According to PBEsol, MgScPdSn intermetallic (F-43m, cubic) has a Drude plasma energy (mean over directions) of 4.955 eV, a resistivity times mean free path, ρλ (mean over directions) of 14.39 10⁻¹⁶ Ω m² and a Poisson's ratio (Hill average) of 0.400. At the r2SCAN level, tungsten nitride (WN) (Cm, monoclinic) (remark: doubtful) shows a Drude plasma energy (mean over directions) of 2.358 eV. At the r2SCAN level, lanthanum titanium gallium germanide (LaTiGaGe2) (I-4m2, tetragonal) shows a Drude plasma energy (mean over directions) of 1.974 eV, a Drude plasma energy (in the basal plane) of 1.965 eV, a Drude plasma energy (along c) of 1.992 eV, a resistivity times mean free path, ρλ (mean over directions) of 33.92 10⁻¹⁶ Ω m², a resistivity times mean free path, ρλ (in the basal plane) of 33.53 10⁻¹⁶ Ω m² and a resistivity times mean free path, ρλ (along c) of 34.73 10⁻¹⁶ Ω m². According to r2SCAN, BaPtGa intermetallic (P63/mmc, hexagonal) has a Drude plasma energy (mean over directions) of 4.450 eV, a Drude plasma energy (in the basal plane) of 4.947 eV, a Drude plasma energy (along c) of 3.235 eV, a resistivity times mean free path, ρλ (mean over directions) of 15.17 10⁻¹⁶ Ω m², a resistivity times mean free path, ρλ (in the basal plane) of 13.43 10⁻¹⁶ Ω m² and a resistivity times mean free path, ρλ (along c) of 20.45 10⁻¹⁶ Ω m². At the r2SCAN level, MgSn2 intermetallic (R32, rhombohedral) shows a Drude plasma energy (mean over directions) of 7.848 eV, a Drude plasma energy (in the basal plane) of 8.418 eV, a resistivity times mean free path, ρλ (mean over directions) of 9.414 10⁻¹⁶ Ω m², a resistivity times mean free path, ρλ (in the basal plane) of 8.597 10⁻¹⁶ Ω m² and a resistivity times mean free path, ρλ (along c) of 11.62 10⁻¹⁶ Ω m². At the PBEsol level, HfNbCu intermetallic (P4/nmm, tetragonal) (remark: doubtful) shows a Drude plasma energy (mean over directions) of 5.361 eV and a Drude plasma energy (in the basal plane) of 6.033 eV. According to PBEsol, Ca5Mg intermetallic (P-62m, hexagonal) has a Drude plasma energy (mean over directions) of 1.567 eV, a Drude plasma energy (in the basal plane) of 1.706 eV, a Drude plasma energy (along c) of 1.242 eV, a resistivity times mean free path, ρλ (mean over directions) of 57.40 10⁻¹⁶ Ω m², a resistivity times mean free path, ρλ (in the basal plane) of 51.80 10⁻¹⁶ Ω m² and a resistivity times mean free path, ρλ (along c) of 73.23 10⁻¹⁶ Ω m². At the PBEsol level, lutetium gallium nitride (Lu3GaN) (Pm-3m, cubic) shows a Drude plasma energy (mean over directions) of 3.519 eV, a resistivity times mean free path, ρλ (mean over directions) of 20.48 10⁻¹⁶ Ω m², a Poisson's ratio (Hill average) of 0.202, a longitudinal speed of sound in a polycrystal of 4.468 km/s, a transverse speed of sound in a polycrystal of 2.729 km/s and an elastic Debye temperature of 337.5 K.